With rev-vdW-DF2, we obtain for the adsorption complex of cyclo[CH(SiCl)CHCHCHCH] on the (011) plane of MnP-type RhSi terminated by Si atoms (b the shortest axis, c the longest) a shortest Si–Rh bond length between adsorbate and surface of 2.32 Å, a shortest C–Si bond length between adsorbate and surface of 1.93 Å, a shortest C–Rh bond length between adsorbate and surface of 2.50 Å, a Cl-Si bond length of the adsorbed species of 2.16 Å, a Si-C bond length of the adsorbed species of 1.93 Å and a longest intra-adsorbate C-C bond length of 1.58 Å.

Calculations on adsorbed SiH4 on bare Rh(111) (coverage 1.01 per nm², reacted: split into SiH (on Rh) and 3 × H (on Rh), 3 Si-H bonds opened) with RPBE yield a shortest bond from adsorbate Si to surface Rh of 2.30 Å.